{"formula": "low-density a-InGaZnO4 model with ρ = 5.24 g·cm⁻³", "case": "O atom (bonded to 2 Ga and 1 Zn at 1.87 to 1.96 Å), defect-free, quenched sample 8", "xc": "DFT (r2SCAN)", "remark": "such values missed their lab check; a learned potential made the glass", "C_Q(¹⁷O) [MHz]": 4.52, "electric field gradient asymmetry parameter": 0.43}